Formula  Case  Functional  Remark  Result
reaction of adsorbed cyclo[C(CH2CH2)CHCHCHCH] with adsorbed O to adsorbed cyclo[C(CH2CH)CHCHCHCH] and OH on Ir(100)  -  harmonic transition-state theory on r²SCAN+rVV10//rev-vdW-DF2  the same calculation in rev-vdW-DF2 missed its lab check on barriers; a lower minimum lies just before the saddle  log10 of the forward rate constant in s⁻¹ (200 °C, per site at unit coverages) 7.5; log10 of the forward rate constant in s⁻¹ (300 °C, per site at unit coverages) 8.4; log10 of the forward rate constant in s⁻¹ (400 °C, per site at unit coverages) 9.0
reaction Rh(C2H4)2(Cp)* → Rh(C2H4)(Cp)* + C2H4* on Rh(211) precovered with 7.9 NH per nm²  cell cross-section 1.78 nm^2  harmonic transition-state theory on RPBE//rev-vdW-DF2  the layer rearranges into a higher form than its reference, and a lower one may exist; may be too fast, as any rise to the separated fragments isn't counted; the reactant is unbound in this method, so this means little  log10 of the forward rate constant in s⁻¹ (200 °C) -17.1; log10 of the forward rate constant in s⁻¹ (300 °C) -12.2; log10 of the forward rate constant in s⁻¹ (400 °C) -8.8